## amorphous InGaZnO4 (cooled at 3 K/ps), Zn atom (bonded to 4 O; 2.54 Å from the defect) at interstitial H (charge +1; as a hydroxyl; nearest metals Ga at 2.3 Å, Zn at 2.4 Å, Zn at 2.5 Å, Ga at 2.6 Å and Zn at 3.2 Å)
r²SCAN results
remark: such values missed their lab check; a learned potential made the glass
⁶⁷Zn quadrupolar coupling constant C_Q: 28.7 MHz
EFG asymmetry parameter η: 0.56